At the PBEsol level, rhombohedral PdNiCu2 (R-3m) (remark: without LO-TO splitting) shows an ω_max(Γ) of 283 cm^-1. At the PET-OMAD-S (machine-learned potential) level, tetragonal CaRu4Sn6 (I-42m) (remark: without LO-TO splitting) shows an ω_max(Γ) of 272 cm^-1. According to PET-OMat-S (machine-learned potential), rhombohedral NiCu2Al (R3m) (remark: without LO-TO splitting) has an ω_max(Γ) of 343 cm^-1. According to SevenNet-l3i5 (machine-learned potential), tetragonal rubidium copper trifluoride (RbCuF3) (I4/mcm) (remark: without LO-TO splitting) has an ω_max(Γ) of 474 cm^-1. According to PBEsol, tetragonal MoRu2Al (P4/mmm) (remark: without LO-TO splitting) has an ω_max(Γ) of 351 cm^-1. According to PET-OMAD-S (machine-learned potential), HfAuCuIn (F-43m) (remark: without LO-TO splitting) has an ω_max(Γ) of 143 cm^-1. According to PBEsol, monoclinic Ga4Al2AsSb5 (C2) (remark: without LO-TO splitting) has an ω_max(Γ) of 330 cm^-1. At the EAM (force field) level, rhombohedral Ti2CoAl (R3m) (remark: doubtful: it relaxed to a cell whose proportions differ from the given one's by over 8%; without LO-TO splitting) shows an ω_max(Γ) of 301 cm^-1. At the AM05 level, tetragonal barium chromate (BaCrO4) (I4_1/amd) (remark: without LO-TO splitting) shows an ω_max(Γ) of 927 cm^-1. According to EAM (force field), cubic CoAl12 (Im-3) (remark: without LO-TO splitting) has an ω_max(Γ) of 309 cm^-1. According to MACE-MPA-0 (machine-learned potential), rhombohedral Ni6Ga8Al (R-3) (remark: without LO-TO splitting) has an ω_max(Γ) of 330 cm^-1. At the PBEsol level, orthorhombic Ba5Se4Te (Immm) (remark: without LO-TO splitting) shows an ω_max(Γ) of 147 cm^-1. According to PBEsol, tetragonal NbW4Mo5 (P4/mmm) (remark: without LO-TO splitting) has an ω_max(Γ) of 268 cm^-1. According to PET-OMAD-S (machine-learned potential), tetragonal Zr5TiZn4 (P4/mmm) (remark: doubtful: it relaxed to a cell whose proportions differ from the given one's by over 8%; without LO-TO splitting) has an ω_max(Γ) of 218 cm^-1. At the SevenNet-0 (machine-learned potential) level, orthorhombic LiSb3O4Cl2 (Amm2) (remark: without LO-TO splitting) shows an ω_max(Γ) of 542 cm^-1. At the MACE-MPA-0 (machine-learned potential) level, trigonal barium cuprate (BaCuO2) (P3_121) (remark: without LO-TO splitting) shows an ω_max(Γ) of 543 cm^-1. At the PBEsol level, monoclinic SnSi8C (Cm) (remark: without LO-TO splitting) shows an ω_max(Γ) of 701 cm^-1. According to EAM (force field), tetragonal CoPt4Ni (P4/mmm) (remark: without LO-TO splitting) has an ω_max(Γ) of 237 cm^-1. According to PET-OMat-S (machine-learned potential), tetragonal Y5PtSe4 (I4/mmm) (remark: without LO-TO splitting) has an ω_max(Γ) of 195 cm^-1. According to PBEsol, trigonal Ca2Cu3 (P-3m1) (remark: without LO-TO splitting) has an ω_max(Γ) of 247 cm^-1. According to PBEsol, trigonal Cs2LiIrBr6 (P-3m1) (remark: without LO-TO splitting) has an ω_max(Γ) of 274 cm^-1. According to EAM (force field), tetragonal TaAu2Cu (P4/mmm) (remark: doubtful: it relaxed to a cell whose proportions differ from the given one's by over 8%; without LO-TO splitting) has an ω_max(Γ) of 168 cm^-1. At the PBEsol level, monoclinic Pd8Si2S (C2/m) (remark: without LO-TO splitting) shows an ω_max(Γ) of 385 cm^-1. At the SevenNet-0 (machine-learned potential) level, Y2Ta2C3 (C2/m) (remark: without LO-TO splitting) shows an ω_max(Γ) of 602 cm^-1. According to PET-OMat-S (machine-learned potential), orthorhombic Sr2Cu2Zn (Immm) (remark: without LO-TO splitting) has an ω_max(Γ) of 211 cm^-1. At the PET-OMat-S+D3(BJ) (machine-learned potential) level, monoclinic CdPSe2S (C2/m) (remark: without LO-TO splitting) shows an ω_max(Γ) of 541 cm^-1. At the PET-MAD-S 1.6 (machine-learned potential) level, orthorhombic Ba3In2Ge2 (Immm) (remark: without LO-TO splitting) shows an ω_max(Γ) of 180 cm^-1. At the PET-MAD-S 1.6 (machine-learned potential) level, orthorhombic In4GaAsSb4 (Imm2) (remark: without LO-TO splitting) shows an ω_max(Γ) of 209 cm^-1. According to MACE-MPA-0 (machine-learned potential), AgCu3Ni2Sn2 (R-3m) (remark: without LO-TO splitting) has an ω_max(Γ) of 186 cm^-1. According to PET-OMat-S (machine-learned potential), monoclinic KFeAgF6 (C2) (remark: without LO-TO splitting) has an ω_max(Γ) of 504 cm^-1. According to MACE-MPA-0 (machine-learned potential), monoclinic Zr2Ti3Si4 (P2_1/c) (remark: without LO-TO splitting) has an ω_max(Γ) of 426 cm^-1. According to MACE-MPA-0 (machine-learned potential), InGa2B2Sb5 (R3m) (remark: without LO-TO splitting) has an ω_max(Γ) of 472 cm^-1.